Computed values

formula, space group, theory, mean electron effective mass [electron masses]
monoclinic Hg5As2I4, P21, r2SCAN+rVV10, 0.12
monoclinic In3AgK2Se6, C2/c, r2SCAN+rVV10, 0.22
orthorhombic magnesium orthostannate, Cmmm, r²SCAN, 0.36
rhombohedral IrTe6Cl3, R-3c, r2SCAN+D4, 0.70
triclinic ordered SrGa1.25Al0.75O4, P1, r²SCAN, 0.41
monoclinic AgLaSe2, P21/c, r²SCAN, 0.40
tetragonal CrTeI, I41md, r2SCAN+rVV10, 0.62
pyrochlore lutetium stannate, -, r²SCAN, 0.34
cubic VIn3Se4, I-43m, r²SCAN, 1.66
orthorhombic ordered SnSe0.5S0.5, Pmc21, r²SCAN, 0.28
hexagonal ordered Ba0.25Sr0.25Ca0.5Te, P63/mmc, r2SCAN+rVV10, 0.48
orthorhombic Zn2GaO5B, Pbam, r²SCAN, 0.34